First-principles data

compound  space group  system  method  remark  result
copper (Cu)  Fm3̄m  Zr_Cu-C_i pair, cell with 108 lattice sites, defect–defect distance 2.10 Å, 4 bridging host atoms, C 5-fold coordinated to Cu  PBEsol on rescaled r2SCAN geometries  not checked against measurements  binding energy (positive if they attract) 0.449 eV
Co/1T-PtS₂ monolayer with one upper-face S monovacancy (one Co atom, no substrate)  -  -  HSE06+rVV10 on r2SCAN+rVV10 geometries  the same calculation in r2SCAN+rVV10 missed its lab check  binding energy (at its deepest site, against the free atom, positive if bound) 3.66 eV; energy relative to the free atom (at the transition state for passing through) -1.40 eV; energy relative to an adatom on the pristine sheet (at its deepest site) -1.99 eV; energy relative to an adatom on the pristine sheet (at the transition state for passing through) 0.27 eV
one Zr atom on free-standing monolayer 1H-TaS2 with one S vacancy in the upper face  -  -  RPBE on rev-vdW-DF2 geometries  the same calculation in r2SCAN+rVV10 missed its lab check  binding energy (at its deepest site, against the free atom, positive if bound) 6.05 eV; energy relative to the free atom (at the transition state for passing through) -3.96 eV; energy relative to an adatom on the pristine sheet (at its deepest site) 0.50 eV; energy relative to an adatom on the pristine sheet (at the transition state for passing through) 2.58 eV
single Cu adatom on suspended monolayer 1H (trigonal prismatic) MoS₂ with one Mo site occupied by Re  -  -  RPBE on r2SCAN+rVV10 geometries  the same calculation in r2SCAN+rVV10 missed its lab check  binding energy (at its deepest site, against the free atom, positive if bound) 0.84 eV; energy relative to the free atom (at the transition state for passing through) 2.82 eV; energy relative to an adatom on the pristine sheet (at its deepest site) -0.07 eV; energy relative to an adatom on the pristine sheet (at the transition state for passing through) 3.59 eV
one V atom on free-standing monolayer 1T-HfS2 with two S vacancies, one in each face and as close as they can be  -  -  r2SCAN+rVV10  this method missed its lab check  binding energy (at its deepest site, against the free atom, positive if bound) 3.91 eV; energy relative to the free atom (at the transition state for passing through) -1.95 eV; energy relative to bulk V (at its deepest site) 1.00 eV; energy relative to bulk V (at the transition state for passing through) 2.96 eV; energy relative to an adatom on the pristine sheet (at its deepest site) -0.60 eV; energy relative to an adatom on the pristine sheet (at the transition state for passing through) 1.36 eV
aluminum (Al)  Fm3̄m  Si_Al-H_i pair, cell with 108 lattice sites, defect–defect distance 3.29 Å, 3 bridging host atoms, H 6-fold coordinated to Al  RPBE on rescaled r2SCAN geometries  not checked against measurements; takes r2SCAN's k-mesh correction, which is too large for this functional  binding energy (positive if they attract) -0.131 eV
one Ta atom on a free-standing octahedral (1T) PtS₂ monolayer missing one S atom from the upper face and a nearest S atom from the lower face  -  -  rev-vdW-DF2 on r2SCAN+rVV10 geometries  the same calculation in r2SCAN+rVV10 missed its lab check; the empty opening is metastable; a lower state that displaces an atom of the sheet isn't counted  binding energy (at its deepest site, against the free atom, positive if bound) 8.44 eV
one Li atom on free-standing monolayer h-BN with a six-atom hole (one ring)  -  -  rev-vdW-DF2 on r2SCAN+rVV10 geometries  the same calculation in r2SCAN+rVV10 missed its lab check  binding energy (at its deepest site, against the free atom, positive if bound) 3.50 eV; energy relative to an adatom on the pristine sheet (at its deepest site) -3.32 eV
one bismuth atom on an unsupported 1H-MoTe₂ monolayer with a pair of tellurium vacancies stacked directly above one another in the two faces  -  -  rev-vdW-DF2 on r2SCAN+rVV10 geometries  the same calculation in r2SCAN+rVV10 missed its lab check  binding energy (at its deepest site, against the free atom, positive if bound) 2.90 eV; energy relative to the free atom (at the transition state for passing through) -2.12 eV; energy relative to an adatom on the pristine sheet (at its deepest site) -2.44 eV; energy relative to an adatom on the pristine sheet (at the transition state for passing through) -1.66 eV
one Cu atom on a free-standing trigonal-prismatic (1H) WSe₂ monolayer missing two adjacent Se atoms from its upper face  -  -  rev-vdW-DF2 on r2SCAN+rVV10 geometries  the same calculation in r2SCAN+rVV10 missed its lab check  binding energy (at its deepest site, against the free atom, positive if bound) 2.93 eV; energy relative to the free atom (at the transition state for passing through) 0.09 eV; energy relative to an adatom on the pristine sheet (at its deepest site) -1.94 eV; energy relative to an adatom on the pristine sheet (at the transition state for passing through) 1.07 eV
one Ag atom on a free-standing octahedral (1T) ZrS₂ monolayer missing one S atom from the upper face and a nearest S atom from the lower face  -  -  HSE06+rVV10 on r2SCAN+rVV10 geometries  the same calculation in r2SCAN+rVV10 missed its lab check; the empty opening is metastable  binding energy (at its deepest site, against the free atom, positive if bound) 2.78 eV; energy relative to the free atom (at the transition state for passing through) -1.43 eV; energy relative to an adatom on the pristine sheet (at its deepest site) -1.22 eV; energy relative to an adatom on the pristine sheet (at the transition state for passing through) 0.13 eV
one Sb atom on free-standing monolayer 1H-MoTe2 with two Te vacancies, one in each face and as close as they can be  -  -  rev-vdW-DF2 on r2SCAN+rVV10 geometries  the same calculation in r2SCAN+rVV10 missed its lab check  binding energy (at its deepest site, against the free atom, positive if bound) 3.26 eV; energy relative to the free atom (at the transition state for passing through) -2.85 eV; energy relative to an adatom on the pristine sheet (at its deepest site) -2.69 eV; energy relative to an adatom on the pristine sheet (at the transition state for passing through) -2.27 eV
Pb (single atom) / free-standing pristine 1L 1T-TiS₂  -  -  HSE06+rVV10 on r2SCAN+rVV10 geometries  the same calculation in r2SCAN+rVV10 missed its lab check  binding energy (at its deepest site, against the free atom, positive if bound) 3.01 eV; energy relative to the free atom (at the transition state for passing through) 1.84 eV
one iron atom on an unsupported 1H-NbS₂ monolayer with a pair of sulfur vacancies stacked directly above one another in the two faces  -  -  rev-vdW-DF2  the same calculation in r2SCAN+rVV10 missed its lab check  binding energy (at its deepest site, against the free atom, positive if bound) 4.70 eV; energy relative to the free atom (at the transition state for passing through) -3.06 eV; energy relative to bulk Fe (at its deepest site) 0.34 eV; energy relative to bulk Fe (at the transition state for passing through) 1.97 eV; energy relative to an adatom on the pristine sheet (at its deepest site) 0.01 eV; energy relative to an adatom on the pristine sheet (at the transition state for passing through) 1.65 eV
isolated Mo atom on suspended graphene with a 555-777 reconstructed double vacancy  -  -  RPBE on r2SCAN+rVV10 geometries  the same calculation in r2SCAN+rVV10 missed its lab check  binding energy (at its deepest site, against the free atom, positive if bound) 1.56 eV; energy relative to an adatom on the pristine sheet (at its deepest site) -1.74 eV
one Sr atom on free-standing graphene with a trivacancy  -  -  rev-vdW-DF2 on r2SCAN+rVV10 geometries  the same calculation in r2SCAN+rVV10 missed its lab check  binding energy (at its deepest site, against the free atom, positive if bound) 4.23 eV; energy relative to an adatom on the pristine sheet (at its deepest site) -3.30 eV